Calculated properties

At the DFT-r2SCAN level, bismuth oxyfluoride (BiOF) [Pbcm] shows an elastic tensor component C<sub>44</sub> of 43.7 GPa, an elastic tensor component C<sub>55</sub> of 15.5 GPa and an elastic tensor component C<sub>66</sub> of 22.0 GPa.
According to r2SCAN+U, LaMo(PO4)2 [P-3m1] has a mean atomic volume of 13.5 Å³/atom.
At the DFT-r2SCAN level, WCr<sub>3</sub> [Cmcm] shows an electronic density of states N(E<sub>F</sub>) with SO coupling of 0.21 per eV per atom and a cohesive energy including spin-orbit coupling of 4.37 eV atom⁻¹.
According to r2SCAN+U+rVV10, KCaVBr6 [C2/c] has a Curie temperature (Tc) of 0.49 K, a mean-field critical temperature of 0.79 K, a Curie–Weiss temperature of 0.79 K and a total magnon bandwidth W<sub>mag</sub> of 0.49 meV.
According to DFT-r2SCAN, Mn<sub>3</sub>Sc<sub>3</sub>S<sub>8</sub> [C2/m] has a Néel point of 122 K, a mean-field critical temperature of 201 K, a Curie–Weiss temperature of -16 K, a total magnon bandwidth W<sub>mag</sub> of 54 meV, a maximum spin wave speed c<sub>max</sub> of 5.7 km/s and a spin-wave velocity along the slowest direction of 3.7 km/s.
According to r2SCAN shifted to the HSE06 gap, Rb<sub>4</sub>As<sub>2</sub>O<sub>7</sub> [C2] has a refractive index (589 nm, 38° from c) of 1.62, a b-axis refractive index at 589 nm of 1.64 and an index of refraction at 24° to the a-axis for a wavelength of 589 nm of 1.65.
According to DFT-r2SCAN, K₂Ag₂US₄ [C2/m] has a local magnetic moment on U of 1.96 μ_B.
According to DFT-r2SCAN, BaZn<sub>3</sub> [Cmcm] has a calculated bandgap of 0.00 eV.